| crystal | space group | functional | remark | result |
|---|---|---|---|---|
| BaSr2Lu2O6 | I4/mmm | HSE06 hybrid DFT | - | computed minimum vertical band gap 3.904 eV; hole eff. mass (directional harmonic avg.) 1.487 m₀ |
| Sr4GeTeSe4 | I4/m, tetragonal | N12 | doubtful | hole eff. mass (directional harmonic avg.) 0.217 m₀ |